DFT results

Calculations on orthorhombic Pt₇Cu₅ (Pmm2, no. 25) with MACE-MPA-0 (machine-learned potential) yield a shear modulus (Hill average) of 69.94 GPa, a Young's modulus (Hill average) of 188.3 GPa and a Poisson's ratio (Hill average) of 0.346. With MACE-MPA-0 (machine-learned potential), we obtain for orthorhombic TiCo₂Ga₃ (Cmcm, no. 63) a shear modulus (Hill average) of 23.43 GPa, a Young's modulus (Hill average) of 65.61 GPa, a highest zone-centre vibration of the computed cell of 249.3 cm⁻¹, a Poisson's ratio (Hill average) of 0.400, a longitudinal speed of sound in a polycrystal of 4.347 km/s and a transverse speed of sound in a polycrystal of 1.776 km/s. With PET-OMat-S (machine-learned potential), we obtain for rhombohedral CrZrCN (R3m, no. 160) (remark: not the ground state) a shear modulus (Hill average) of 134.0 GPa, a Young's modulus (Hill average) of 337.2 GPa, an elastic constant C11 of 427.4 GPa, an elastic constant C12 of 150.3 GPa, an elastic constant C13 of 143.0 GPa and an elastic constant C33 of 367.9 GPa. With rigid-ion Morse (force field), we obtain for orthorhombic Sr₄SiGeO₈ (F222, no. 22) a shear modulus (Hill average) of 25.93 GPa, a Young's modulus (Hill average) of 68.98 GPa, a highest zone-centre vibration of the computed cell of 880.0 cm⁻¹, an energy of mixing from Sr2GeO4 and Sr2SiO4 in the Fddd structure of 2.311 meV/atom, a Poisson's ratio (Hill average) of 0.330 and a longitudinal speed of sound in a polycrystal of 4.905 km/s. Calculations on rhombohedral Co₄NiCu₂ (R3m, no. 160) with EAM (force field) yield a shear modulus (Hill average) of 64.84 GPa, a Young's modulus (Hill average) of 170.9 GPa, an elastic constant C11 of 273.4 GPa, an elastic constant C12 of 114.7 GPa, an elastic constant C13 of 87.18 GPa and an elastic constant C33 of 284.0 GPa. Calculations on orthorhombic Pd₄Cd₄Ag (Imm2, no. 44) with MACE-MPA-0 (machine-learned potential) yield a shear modulus (Hill average) of 30.08 GPa, a Young's modulus (Hill average) of 81.36 GPa, a highest zone-centre vibration of the computed cell of 148.7 cm⁻¹, an energy of mixing from Pd4Ag5 and Pd4Cd5 in the I4/mmm structure of -24.17 meV/atom, a Poisson's ratio (Hill average) of 0.352 and a longitudinal speed of sound in a polycrystal of 3.594 km/s. With r2SCAN, we obtain for tetragonal CdBe₃Te₄ (I4̄2m, no. 121) a shear modulus (Hill average) of 30.92 GPa, a Young's modulus (Hill average) of 77.93 GPa, an elastic constant C11 of 84.99 GPa, an elastic constant C12 of 39.50 GPa, an elastic constant C13 of 39.29 GPa and an elastic constant C33 of 81.13 GPa. Calculations on tetragonal RaPo₃ (P4/mbm, no. 127) with PET-MAD-S 1.6 (machine-learned potential) yield a shear modulus (Hill average) of 15.11 GPa, a Young's modulus (Hill average) of 38.61 GPa, an elastic constant C11 of 41.79 GPa, an elastic constant C12 of 21.99 GPa, an elastic constant C13 of 19.88 GPa and an elastic constant C33 of 54.10 GPa. Calculations on tetragonal MnPd₄Al₅ (P4/mmm, no. 123) with SevenNet-0 (machine-learned potential) yield a shear modulus (Hill average) of 30.97 GPa, a Young's modulus (Hill average) of 86.31 GPa, an elastic constant C11 of 151.5 GPa, an elastic constant C12 of 124.9 GPa, an elastic constant C13 of 127.9 GPa and an elastic constant C33 of 153.7 GPa. With PBEsol, we obtain for monoclinic CsLiTeBr₂Cl₄ (C2, no. 5) a shear modulus (Hill average) of 4.18 GPa, a Young's modulus (Hill average) of 11.28 GPa, a highest zone-centre vibration of the computed cell of 306.2 cm⁻¹, an energy of mixing from CsLiTeCl6 and CsLiTeBr6 in the P312 structure of -1.842 meV/atom, a Poisson's ratio (Hill average) of 0.350 and a longitudinal speed of sound in a polycrystal of 2.410 km/s. With SevenNet-l3i5 (machine-learned potential), we obtain for Mg2Zn8Se2Te3S5 (Pm) a shear modulus (Hill average) of 19.87 GPa, a Young's modulus (Hill average) of 53.23 GPa, a highest zone-centre vibration of the computed cell of 330.8 cm⁻¹, an energy of mixing from MgZn4SeTe4 and MgZn4SeS4 in the R3m structure of 12.50 meV/atom, a Poisson's ratio (Hill average) of 0.339 and a longitudinal speed of sound in a polycrystal of 4.328 km/s. With r2SCAN, we obtain for tetragonal K₂HgSnTe₄ (I4̄2m, no. 121) a shear modulus (Hill average) of 10.48 GPa, a Young's modulus (Hill average) of 26.39 GPa, an elastic constant C11 of 29.82 GPa, an elastic constant C12 of 12.81 GPa, an elastic constant C13 of 8.15 GPa and an elastic constant C33 of 47.88 GPa. With rigid-ion Morse (force field), we obtain for BaSrCa4O6 (C2/m) a shear modulus (Hill average) of 52.24 GPa, a Young's modulus (Hill average) of 132.8 GPa, a highest zone-centre vibration of the computed cell of 540.9 cm⁻¹, an energy of mixing from SrCa2O3 and BaCa2O3 in the P-3m1 structure of 6.007 meV/atom, a Poisson's ratio (Hill average) of 0.272 and a longitudinal speed of sound in a polycrystal of 6.153 km/s. Calculations on La2Pd5PtGa (Cm) with MACE-MPA-0 (machine-learned potential) yield a shear modulus (Hill average) of 33.51 GPa, a Young's modulus (Hill average) of 90.85 GPa, a highest zone-centre vibration of the computed cell of 241.4 cm⁻¹, an energy of mixing from La2Pt6Ga and La2Pd6Ga in the C2/m structure of -5.385 meV/atom, a Poisson's ratio (Hill average) of 0.355 and a longitudinal speed of sound in a polycrystal of 3.837 km/s. With HSE06, we obtain for Cs3Tl2GaO6 (C2/m) a shear modulus (Hill average) of 24.32 GPa, a Young's modulus (Hill average) of 66.96 GPa, an energy of mixing from CsTlO2 and CsGaO2 in the R-3m structure of 6.718 meV/atom, a Poisson's ratio (Hill average) of 0.376, a longitudinal speed of sound in a polycrystal of 3.920 km/s and a transverse speed of sound in a polycrystal of 1.746 km/s. With PBEsol, we obtain for orthorhombic Cd₃Hg₂SeTe₄ (Imm2, no. 44) a shear modulus (Hill average) of 14.00 GPa, a Young's modulus (Hill average) of 37.91 GPa, a Poisson's ratio (Hill average) of 0.354, a longitudinal speed of sound in a polycrystal of 3.046 km/s, a transverse speed of sound in a polycrystal of 1.449 km/s and an elastic Debye temperature of 151.2 K. Calculations on AgGaSTe (I212121) with PET-OMat-S (machine-learned potential) yield a shear modulus (Hill average) of 14.02 GPa, a Young's modulus (Hill average) of 37.98 GPa, a Poisson's ratio (Hill average) of 0.354, a longitudinal speed of sound in a polycrystal of 3.437 km/s, a transverse speed of sound in a polycrystal of 1.632 km/s and an elastic Debye temperature of 183.1 K. With EAM (force field), we obtain for rhombohedral Co₂Pt₂Cu₃ (R3m, no. 160) a shear modulus (Hill average) of 49.00 GPa, a Young's modulus (Hill average) of 133.5 GPa, an elastic constant C11 of 249.6 GPa, an elastic constant C12 of 133.5 GPa, an elastic constant C13 of 106.1 GPa and an elastic constant C33 of 264.0 GPa. Calculations on rhombohedral CoNi₃Cu₃ (R3m, no. 160) with SevenNet-0 (machine-learned potential) yield a shear modulus (Hill average) of 51.92 GPa, a Young's modulus (Hill average) of 142.1 GPa, an elastic constant C11 of 279.4 GPa, an elastic constant C12 of 156.5 GPa, an elastic constant C13 of 119.8 GPa and an elastic constant C33 of 278.0 GPa. With Stillinger-Weber (force field), we obtain for orthorhombic Cd₂Zn₃S₂Se₃ (Imm2, no. 44) a shear modulus (Hill average) of 29.62 GPa, a Young's modulus (Hill average) of 77.39 GPa, a Poisson's ratio (Hill average) of 0.306, a longitudinal speed of sound in a polycrystal of 4.552 km/s, a transverse speed of sound in a polycrystal of 2.405 km/s and an elastic Debye temperature of 279.8 K. Calculations on rhombohedral Ti₂VMoC₄ (R3m, no. 160) with MACE-MPA-0 (machine-learned potential) yield a shear modulus (Hill average) of 195.5 GPa, a Young's modulus (Hill average) of 483.1 GPa, an elastic constant C11 of 567.0 GPa, an elastic constant C12 of 176.2 GPa, an elastic constant C13 of 191.8 GPa and an elastic constant C33 of 486.9 GPa. Calculations on monoclinic Mg₂HgZnSe₂S₂ (C2, no. 5) with PET-OMat-S (machine-learned potential) yield a shear modulus (Hill average) of 19.19 GPa, a Young's modulus (Hill average) of 51.18 GPa, a highest zone-centre vibration of the computed cell of 328.2 cm⁻¹, an energy of mixing from Mg2HgZnSe4 and Mg2HgZnS4 in the I-42m structure of 3.918 meV/atom, a Poisson's ratio (Hill average) of 0.333 and a longitudinal speed of sound in a polycrystal of 4.149 km/s. With SevenNet-0+D3(BJ) (machine-learned potential), we obtain for In6PSb5 (C2) a shear modulus (Hill average) of 11.16 GPa, a Young's modulus (Hill average) of 30.84 GPa, a Poisson's ratio (Hill average) of 0.381, a Vickers hardness (empirical estimate) of 1.686 GPa, a longitudinal speed of sound in a polycrystal of 3.248 km/s and a transverse speed of sound in a polycrystal of 1.423 km/s. Calculations on tetragonal La₂Pd₄As₃Te (P4̄m2, no. 115) with PET-OMAD-S (machine-learned potential) (remark: doubtful: it relaxed to a cell whose proportions differ from the given one's by over 8%) yield a shear modulus (Hill average) of 22.67 GPa, a Young's modulus (Hill average) of 63.56 GPa, an elastic constant C11 of 123.9 GPa, an elastic constant C12 of 105.5 GPa, an elastic constant C13 of 90.39 GPa and an elastic constant C33 of 148.8 GPa.